TASK predicts that an O vacancy with added S near the interface of amorphous Al2O3 on β-Ga2O3(-201) (1.1 Å into the β-Ga2O3 from interface 1) (remark: one site in one model; a metastable level in HSE06; the same calculation in HSE06 missed its lab check) has a transition level above valence band of β-Ga2O3 (+2/+1) of 0.50 eV and a transition level above valence band of β-Ga2O3 (+1/0) of 0.89 eV. HSE predicts that a near-interfacial V_O center in the SiO2 (amorphous)/β-Ga2O3(010) stack (a-SiO2 side, 3.1 Å from interface 1, site with 2 Si nearest neighbors) (remark: one site in one model; a metastable level; a nearby site is lower; a lower state of another sort isn't counted; this method missed its lab check) has a transition level above valence band of β-Ga2O3 (+2/+1) of 3.10 eV, a transition level below conduction band of β-Ga2O3 (+2/+1) of 1.09 eV, a transition level above valence band of amorphous SiO2 (+2/+1) of 3.51 eV, a transition level below conduction band of amorphous SiO2 (+2/+1) of 3.97 eV, a transition level above valence band of β-Ga2O3 (+1/0) of 1.13 eV and a transition level below conduction band of β-Ga2O3 (+1/0) of 3.06 eV.